First-principles data

Na2H4BO4Cl (P4/nmm) was studied in HSE, where its computed widest DOS gap near the Fermi level EF equals 6.706 eV and its computed energy of the lowest unoccupied state relative to the highest occupied state equals 6.706 eV.

Ca2Pt2GaSn3(010) (Cm) (10.9 Å thin film) was studied in GGA-PBEsol, where its mean NN distance equals 2.727 Å, its vertical distance between the film's topmost and bottommost nuclei equals 9.209 Å and its shortest nearest-neighbor distance equals 2.490 Å.